Computed values

At the DFT-LDA level, the Sb_S defect in Cu₂Rb₂STe [Amm2] (on 1 of 6 sublattice sites) (remark: doubtful: it includes the strain energy of another functional's geometry) shows a substitution energy of 2.68 eV. According to DFT-LDA, the Te_Bi defect (site 2 of 2) in SrPdBi₂O₆ (strontium palladium bismuth oxide) [R3] (on 1 of 8 sublattice sites) (remark: doubtful: it includes the strain energy of another functional's geometry) has a substitution energy of 2.06 eV. According to r²SCAN, the Sr_Y defect (site 3 of 3) in LaY₅Sb₆ (lanthanum yttrium antimonide) [C2/m] (on 1 of 15 sublattice sites) has a substitution energy of 0.88 eV. According to PET-OMat-S (machine-learned potential), the Hf_Ti defect (site 1 of 2) in Ti₂Si₂MoC₅ [P3m1] (on 1 of 8 sublattice sites) has a substitution energy of 0.02 eV. According to HSE, the Sb_Si defect in Hf₃Si₂ (hafnium silicide) [P4/mbm] (on 1 of 12 sublattice sites) has a substitution energy of 0.94 eV. According to r2SCAN+D3(BJ), the Ge_Ru defect in Ru₂B₃ (ruthenium boride) [P6₃/mmc] (on 1 of 16 sublattice sites) has a substitution energy of 5.18 eV. At the PET-OMAD-S (machine-learned potential) level, the Te_As defect in In₄PAsSb₂ [Amm2] (on 1 of 4 sublattice sites) shows a substitution energy of -0.26 eV. According to GGA-PBEsol, the Sn_Te defect in beta-TeO₃ (on 1 of 8 sublattice sites) has a substitution energy of 1.55 eV. At the r²SCAN level, the O_F defect in YSeF [P4/nmm] (on 1 of 16 sublattice sites) shows a substitution energy of 1.80 eV. According to GGA-PBEsol, the Sc_Hf defect (site 2 of 2) in Sr₃CaHf₄O₁₂ (strontium calcium hafnium oxide) [Pm] (on 1 of 8 sublattice sites) has a substitution energy of 2.85 eV. At the GGA-PBEsol level, Sb substituting for Si (next to 5 Si, 4 Ta and 1 W) in TaWSi4 [C2/m] (1 in 24) shows a substitution energy of 1.72 eV. According to HSE, the Bi_Te defect (site 6 of 7) in W₂Nb₂SeTe₇ [P3m1] (on 1 of 21 sublattice sites) (remark: doubtful: it includes the strain energy of another functional's geometry) has a substitution energy of 1.48 eV.